Simulation summary

compound	space group	system	method	remark	photon energy at which absorption reaches 1 per μm [eV]
Sr9Lu3ScGa2O18	#165	gap: HSE06, wavelength: 589, thickness: 500	r2SCAN with independent particles and HSE06's gap, where absorption reaches 1 per μm	-	5.20
HgC12F23	P-1	gap: HSE06, wavelength: 589, thickness: 500	r2SCAN with independent particles and HSE06's gap, where absorption reaches 1 per μm	by direct transitions alone, 0.04 eV above the indirect gap	5.43
ordered ZnPdW1.5Mo0.5S8	#35	gap: G0W0, wavelength: 589, thickness: 500	r2SCAN+rVV10 with independent particles and G0W0's gap, where absorption reaches 1 per μm	by direct transitions alone, 0.53 eV above the indirect gap	2.78
CsYS2	#166	gap: HSE06, wavelength: 589, thickness: 500	r2SCAN+rVV10 with independent particles and HSE06's gap, where absorption reaches 1 per μm	by direct transitions alone, 0.62 eV above the indirect gap	3.69
MnHfO3	#161	gap: HSE06, wavelength: 589, thickness: 500	r2SCAN+U with independent particles and HSE06's gap, where absorption reaches 1 per μm	0.35 eV above the gap	4.97
orthorhombic YF3	#62	gap: HSE06, wavelength: 589, thickness: 500	r2SCAN with independent particles and HSE06's gap, where absorption reaches 1 per μm	-	10.39
CsKAgNbS4	#15	gap: HSE06, wavelength: 589, thickness: 500	r2SCAN with independent particles and HSE06's gap, where absorption reaches 1 per μm	by direct transitions alone, 0.09 eV above the indirect gap	3.23
ordered LiSrSb0.75As0.25	#6	gap: HSE06, wavelength: 589, thickness: 500	r2SCAN with independent particles and HSE06's gap, where absorption reaches 1 per μm	0.55 eV above the gap	1.86
Ga5O6N	C2/m	gap: G0W0, wavelength: 589, thickness: 500	r2SCAN+rVV10 with independent particles and G0W0's gap, where absorption reaches 1 per μm	by direct transitions alone, 0.13 eV above the indirect gap	4.41
CaBi7V8O32	#1	gap: HSE06, wavelength: 589, thickness: 500	r2SCAN with independent particles and HSE06's gap, where absorption reaches 1 per μm	by direct transitions alone, 0.07 eV above the indirect gap	1.33
Sr2CaZnGaAsO4	#129	gap: HSE06, wavelength: 589, thickness: 500	r2SCAN with independent particles and HSE06's gap, where absorption reaches 1 per μm	-	1.33
ZnSCl2	#5	gap: HSE06, wavelength: 589, thickness: 500	r2SCAN with independent particles and HSE06's gap, where absorption reaches 1 per μm	by direct transitions alone, 0.29 eV above the indirect gap	4.22